Computed values

Compound & Space group & Functional & Result \\
\hline
C4HN5 & P21/c, No. 14 & DFT-r2SCAN & high-frequency dielectric constant 2.72 \\
MgAlO(PO4) & P21/c, No. 14 & DFT-r2SCAN & high-frequency dielectric constant 2.40 \\
MgSO4 & Pnma, No. 62 & DFT-r2SCAN & high-frequency dielectric constant 2.47; lowest zone-centre optical mode frequency 87 cm-1; max. Gamma-point phonon frequency (incl. LO/TO splitting) 1290 cm-1 \\
pyrochlore Y2Hf2O7 & Fd-3m, No. 227 & DFT-r2SCAN & high-frequency dielectric constant 4.20; lowest zone-centre optical mode frequency 48 cm-1; max. Gamma-point phonon frequency (incl. LO/TO splitting) 800 cm-1 \\